First-principles data

gaseous CoBr2, name: cobalt dibromide / ωB97M-V//ωB97X-D3(BJ) / Co-centred 3d character of the orbital holding the additional electron in the structurally relaxed anion 95 % / Br-centred 4p character of the orbital holding the additional electron in the structurally relaxed anion 4 % / r_rms (added-electron orbital, anion at its optimized geometry) 0.9 Å